Simulation summary

Compound & Symmetry & Case & Theory & Remark & Result \\
\hline
MoSc$_{2}$Si$_{2}$ & P4/mbm, #127 & Lu on the Sc site, 1 of 12 replaced & DFT (r2SCAN) & - & DOS near E$_{F}$ (about ±0.4 eV) 0.571 states/eV per atom \\
(1 0 0) In$_{3}$Sr$_{2}$ surface & Fdd2, #43 & thickness t = 8.5 Å & hybrid DFT (HSE06) & doubtful: it includes the strain energy of another functional's geometry & surface formation energy 0.62 J m-2 \\
C40 CrSi2 & P6222 & Co substituting for Si, 1 in 18 & DFT (PBEsol) & doubtful: the moment doesn't fit the electron count, so bands are partly filled on this k-mesh & total spin moment per cell 2.852 μB; max. atomic spin moment m$_{s}$ 0.732 μB \\
CoRh$_{4}$ & I4/m, #87 & - & hybrid DFT (HSE06) & - & net spin moment 0.76 μ_B/atom \\
beta-lithium iron(II) phosphate & - & - & PBEsol+DMFT & - & long-time d-shell moment in the paramagnet (maximum over sites) 3.866 μB; maximum short-time (τ = 0) d-shell moment 3.882 μB \\
AlRuTi$_{5}$C$_{3}$ & R3m, #160 & N on the C site (site 3 of 3), 1 of 12 replaced & DFT (PBEsol) & - & ΔE$_{sub}$ -2.30 eV \\
CuPt$_{5}$W$_{4}$ & P4/mmm, #123 & - & DFT (r2SCAN) & - & computed bandgap 0.00 eV \\
ScCaSb & I4/mmm, #139 & - & DFT (PBEsol) & - & E$_{form}$ -0.87 eV/atom \\